Computed values

When a (111) superlattice composed of the perovskites SrTiO3 and CaTiO3 (alternating layers 1 and 3 cation planes thick, mechanically free) is calculated with r2SCAN+rVV10 (remark: not checked against measurements), the ΔE vs. 0.25 SrTiO3 (perovskite) + 0.75 CaTiO3 (perovskite) is 51.7 meV per formula unit.
When perovskite SrTiO3 with 6 Sr replaced by Ca in a supercell of 8 formula units (single quasirandom atomic arrangement, relaxed to σij = 0) is calculated with HSE06 on r2SCAN+rVV10 geometries (remark: not checked against measurements; the perovskite cell's tilts and polarity may come from its cation order), the ΔE vs. 0.25 SrTiO3 (perovskite) + 0.75 CaTiO3 (perovskite) is 35.4 meV per formula unit.